MoAl [Fd-3m] / vdW-DF3-opt1 (remark: without LO-TO splitting) / ω_max(Γ) 352 cm⁻¹
BAl2N3 [Cmc21] / DFT (r2SCAN) / min. optical phonon freq. at Γ (imag. as negative) 281.2 cm⁻¹ / κl,avg (300 K) 108.1 W/(m K) / direction-averaged lattice contribution to the thermal conductivity at room temperature with every element isotopically pure 109.4 W/(m K)
Ca2N2S [C2/c] / OFR2 (remark: doubtful: it includes the strain energy of another functional's geometry) / enthalpy of formation -1.25 eV atom⁻¹
Si3C [P-3m1], ε_[11-20] = +2%, uniaxial / MEAM (force field) (remark: without LO-TO splitting) / ω_max(Γ) 805 cm⁻¹
HfWN2 [P-6m2] / hybrid DFT (HSE06) (remark: doubtful: it includes the strain energy of another functional's geometry) / enthalpy of formation -0.71 eV atom⁻¹
AlSiTe3 [C2/m] / DSH / computed smallest valence-to-conduction band gap at the same k-point 1.889 eV
TlPF6 [R-3] / hybrid DFT (HSE06) / θD from the mean sound velocity 138.1 K
Cd6Se2Te3S [C2] / DFT (PBEsol) / ⟨d⟩ from the Cd site to its 6 NNs 2.906 Å